First-principles data

## Ta₂Se (#129), Cd-for-Ta substitution (Cd(Ta)) (13-fold site), 1 of 16 replaced
HSE06 results
density of states N(E) averaged over approximately EF ± 0.4 eV: 0.334 states/eV per atom

## Mg₃Y₃AgZn₂(101̄0) surface (#189), slab thickness = 19.4 Å
r2SCAN results
surface energy σ: 1.33 J/m^2